First-principles data

| crystal | system | method | remark | result |
|---|---|---|---|---|
| α-cristobalite SiO2(101) with 4.9 F per nm² | ligand transfer F* + Al(CH3)3 → CH3* + AlF(CH3)2, which hands CH3 to a top Si atom (originally bonded to 3 O and 1 F), 1.63 nm² cell | transition-state theory on ωB97M-V//r2SCAN+rVV10 with a CCSD(T) cluster correction | r2SCAN+rVV10 missed its lab check on barriers; a higher saddle may lie on the way | log10 of the rate per empty site in s⁻¹ for gas-phase reactant at 1 Torr crossing the barrier at 150 °C -4.5; log10 of the rate per empty site in s⁻¹ for gas-phase reactant at 1 Torr crossing the barrier at 250 °C -3.7; log10 of the rate per empty site in s⁻¹ for gas-phase reactant at 1 Torr crossing the barrier at 350 °C -3.1; common logarithm of the elementary-step rate constant in s⁻¹ at 150 °C, referenced to the adsorbed state 2.5; common logarithm of the elementary-step rate constant in s⁻¹ at 250 °C, referenced to the adsorbed state 4.1; common logarithm of the elementary-step rate constant in s⁻¹ at 350 °C, referenced to the adsorbed state 5.2 |
| Si(100)-(2×1), with one F on each dimer atom | etch step (*Ge)2SiF2 + HF(g) → (*Ge)SiF3 + *GeH (HF breaking the Si-Ge back bond; once the site has reacted with 1 F2; Ge in place of two of the site's Si neighbours), 1.18 nm² cell | transition-state theory on RPBE//r2SCAN+rVV10 | r2SCAN+rVV10 missed its lab check on barriers | log10 of the rate per empty site in s⁻¹ for gas-phase reactant at 1 Torr crossing the barrier at 25 °C -19.3; log10 of the rate per empty site in s⁻¹ for gas-phase reactant at 1 Torr crossing the barrier at 250 °C -9.9; log10 of the rate per empty site in s⁻¹ for gas-phase reactant at 1 Torr crossing the barrier at 600 °C -4.8 |
| F-terminated Si0.5Ge0.5(100)-(2×1) with one F per dimer atom | etch step (*Ge)(*GeF)(*Si)SiF + HF(g) → (*Ge)(*GeF)SiF2 + *SiH (HF breaking the Si-Si back bond), reacting Si initially bonded to F (1.59 Å), Si (2.35 Å), Ge (2.39 Å) and Ge (2.47 Å), breaking the 2.35 Å bond, cell area 1.22 nm² | transition-state theory on rev-vdW-DF2//r2SCAN+rVV10 | r2SCAN+rVV10 missed its lab check on barriers; one random arrangement of the alloy | log10 reaction rate (s⁻¹ per free site, from gas, 1 Torr, 25 °C) -14.7; log10 reaction rate (s⁻¹ per free site, from gas, 1 Torr, 250 °C) -7.2; log10 reaction rate (s⁻¹ per free site, from gas, 1 Torr, 600 °C) -3.1; decadic logarithm of the barrier-crossing rate constant in s⁻¹ from the adsorbed state at 25 °C -12.9; decadic logarithm of the barrier-crossing rate constant in s⁻¹ from the adsorbed state at 250 °C -1.9; decadic logarithm of the barrier-crossing rate constant in s⁻¹ from the adsorbed state at 600 °C 3.9 |